Calculated properties

monoclinic HfO2, fluorine-hydrogen pair (F_O–H_i), O sublattice position coordinated by 3 Hf atoms, mean separation 2.08 Å, total spin magnetization 0 μB (charge state +2), 1 μB (charge state +1) | hybrid DFT (HSE06) (remark: one charge is never the lowest (negative U); the pair isn't bound at some charges; the host also self-traps holes; such values missed their lab check) | full width at half maximum of the emission band at 0 K for hole capture at charge +1 0.54 eV